Calculated properties

NiCoSi4 in R-3m, at 1.5 GPa by DFT-r2SCAN -> volume 13 Å³/atom
monoclinic Zn3CdTe4 in Pm, #6 by SevenNet-0 (machine-learned potential) -> volume 31 Å³/atom